## an O vacancy with added 2 H near the interface of amorphous HfO2 on monolayer MoS2, 1.1 Å into the amorphous HfO2 from interface 1
r2SCAN+rVV10 results
remark: one site in one model; the defect moves or rebonds away from this site; a lower structure may be missing; not checked against measurements
binding energy (positive if bound) relative to 2 separate atoms of interstitial H 5.4 Å into the amorphous HfO2 (Fermi level at the CBM of monolayer MoS2): -1.12 eV